First-principles data

MACE-MPA-0 (machine-learned potential) predicts that BeCdZnS3 in P3m1, trigonal has a formation energy of -0.74 eV/atom.

GGA-PBEsol predicts that SnSSe in P3m1, trigonal (remark: doubtful: it includes the strain energy of another functional's geometry) has a formation energy of -0.39 eV/atom.

GGA-PBEsol predicts that BaInBi in I41md has a formation energy of -0.56 eV/atom.

GGA-PBE predicts that cryolite-type sodium hexafluoroyttrate has a formation energy of -3.41 eV/atom.

GGA-PBE predicts that NbTiN2 in C2, monoclinic (remark: doubtful: it includes the strain energy of another functional's geometry) has a formation energy of -1.38 eV/atom.

PET-MAD-S 1.6 (machine-learned potential) gives NbMoS2Se2 in Pm (remark: doubtful: it includes the strain energy of another functional's geometry) a formation energy of -0.97 eV/atom.

SevenNet-0 (machine-learned potential) predicts that Pt10Zn3Sn3 in Amm2, orthorhombic has a formation energy of -0.40 eV/atom.

PET-OMAD-S (machine-learned potential) gives NaAgCl2 in P3m1, trigonal a formation energy of -1.12 eV/atom.